Calculated properties

We ran HSE on triclinic C11H12N4O (space group P-1) and found that its theoretical Eg (direct) is 4.16 eV and its theoretical fundamental gap including spin–orbit effects is 4.10 eV.

We ran r2SCAN+U on trigonal BiNiAtO6 (space group P-31c) and found that its theoretical Eg (direct) is 0.69 eV and its theoretical fundamental gap including spin–orbit effects is 0.52 eV.

We ran HSE on monoclinic Li2SmSbS4 (space group P2/m) (remark: 4f levels left out) and found that its theoretical Eg (direct) is 2.44 eV, its theoretical fundamental gap including spin–orbit effects is 1.86 eV and its theoretical smallest direct gap including spin–orbit coupling (SOC) is 2.39 eV.

We ran HSE on AgAuO2 (space group Pmna) and found that its theoretical Eg (direct) is 1.98 eV, its theoretical fundamental gap including spin–orbit effects is 1.59 eV and its theoretical smallest direct gap including spin–orbit coupling (SOC) is 1.98 eV.